GaCr(BO3)2 (No. 148) / r2SCAN+U / energy of formation -2.49 eV per atom
CuCrF6 (P-1) / DFT-HSE06 / theoretical band gap 3.10 eV